Task: estimate the HSE06 result for interstitial O near the interface of amorphous La2O3 on amorphous SiO2 (4.8 Å into the amorphous SiO2 from interface 2, bonded to 1 O + 1 Si at charge 0, bonded to 2 Si at charge -2) (remark: one site in one model; includes a wider rearrangement of the stack; the defect moves or rebonds away from this site; not converged with the cell's size; its depth differs with its charge; this method missed its lab check).
Answer: trap energy ET − EV for the 0/-2 transition, with respect to the a-La2O3 valence band 0.65 eV, (0/-2) charge transition level below the CBM of amorphous La2O3 4.07 eV, trap energy ET − EV for the 0/-2 transition, with respect to the a-SiO2 valence band 2.86 eV and (0/-2) charge transition level below the CBM of amorphous SiO2 4.61 eV